Simulation summary

## 3C-carborundum (F-43m), C antisite on the Si site adjacent to the H interstitial (C_Si–H_i), 3C polytype, charge 0, spin 1/2, about C3v symmetry, nucleus: Si with 4 C at 1.88 to 1.90 Å, 2.63 Å from the atom with the most spin, mean of 3 alike
HSE06 results
remark: the isotropic part lacks core polarization
²⁹Si A-tensor principal component of least magnitude: -43.3 MHz
²⁹Si principal hyperfine coupling constant (intermediate in magnitude): -44.6 MHz
largest-magnitude principal value of the ²⁹Si hyperfine tensor: -52.8 MHz

## diamond cubic Si (Fd-3m), Bi on Si's site next to interstitial N, charge +1, spin 1/2, about Cs symmetry, nucleus: Si with 4 Si at 2.34 to 2.36 Å, 3.73 Å from the atom with the most spin, mean of 2 alike
HSE06 results
remark: sensitive to the k-mesh; the isotropic part lacks core polarization
²⁹Si A-tensor principal component of least magnitude: -18.2 MHz
²⁹Si principal hyperfine coupling constant (intermediate in magnitude): -18.9 MHz
largest-magnitude principal value of the ²⁹Si hyperfine tensor: -28.5 MHz